DFT results

r2SCAN+D3(BJ) gives a 2D sheet of ordered InSe0.5S0.5 (P-3m1, no. 164) (N = 2 layers) an ionisation energy of 6.09 eV.